Computed values

Formula  Symmetry  Case  Method  Remark  Ionization energy [eV]  experiment
monoclinic CsAg3S2(100)  C2/m  21.9 Å film  PBE+D4  -  3.96  -
tetragonal LiBeAs(001)  P4/nmm  6.1 Å film  PBE0@PBE  -  3.94  -
InGaSe2  -  neutral indium-on-gallium antisite in a sheet, 48-atom cell  r2SCAN  doubtful  5.52  -
wurtzite AlP  P63mc  (11-20) surface, 5.8 Å film  LDA  -  5.94  -
rhombohedral scandium(III) telluride  R-3m  freestanding sheet, 2 layers  PBE+D3(BJ)  -  5.13  -
orthorhombic WMoO6  Pmn21  freestanding sheet, 2 layers  r2SCAN+rVV10  -  9.17  -
polar orthorhombic zirconium oxide(100)  -  10.5 Å film  LDA  -  7.64  -
GaAl5P2As4  Cm  (010) surface, 6.0 Å film  HSE06@PBE  -  5.72  -
orthorhombic tantalum(V) oxide(010)  Pmmn  6.5 Å film  PBE  -  5.50  -
orthorhombic MgGeO2(001)  Pnma  10.1 Å film  SCAN  -  5.62  -
gamma-indium monoselenide  R3m  freestanding sheet, 1 layer  LDA  -  6.11  -
trigonal In2GaAs3(11-20)  P3m1  6.4 Å film  HSE06  -  5.36  -
wurtzite indium(III) phosphide(11-20)  P63mc  4.2 Å film  HSE06@PBE  -  6.02  InP (F-43m): ionisation energy 5.7 eV (sum of gap and electron affinity)
rhombohedral GeSnSTe(11-20)  R3m  8.3 Å film  PBE  -  4.79  -
MgCd3O4  Amm2  (010) surface, 13.0 Å film  r2SCAN+D3(BJ)  doubtful: the cells may differ in a second way, such as a distortion that only some of them made, so their differences needn't come from the stated change  5.63  -
rhombohedral BiSbTe3  R3m  freestanding sheet, 1 layer  r2SCAN+rVV10  doubtful  5.23  -
monoclinic zinc metasilicate(001)  C2/m  11.0 Å film  HSE06@PBE  -  9.07  -
hexagonal Sr3GaN3(0001)  P63/m  10.7 Å film  PBEsol  -  3.51  -
germanium(111)  -  16.4 Å film, hydrogen-capped  LDA  -  3.90  -
InSb  -  (110) film, about 9 Å thick, with As for the outermost Sb  PBE  -  4.73  -
CuPt-ordered In2PAs(11-20)  -  8.5 Å film  PBE  -  5.12  -
low quartz (silicon dioxide)  -  (0001) surface, 5.5 Å film  PBE  -  8.33  SiO2 (amorphous): ionisation energy 9.4 eV
monoclinic Al2InGa3Sb6(010)  Cm  13.1 Å film  HSE03  -  4.88  -
rhombohedral CdZnNBr(11-20)  R3m  3.5 Å film  revPBE+D3(BJ)  -  4.17  -